First-principles data

near-interface V_Ge in a SiO2/Si0.75Ge0.25(001) stack (Si0.75Ge0.25 strained to the Si lattice), 4.7 Å from interface 2 on the Si0.75Ge0.25 side, at a site with 1 Ge and 3 Si nearest neighbours
functional: TASK
remark: one site in one model; the defect moves or rebonds away from this site; not converged with the cell's size; the same calculation in HSE06 missed its lab check
(-1/-2) charge transition level above the VBM of Si0.75Ge0.25: 0.69 eV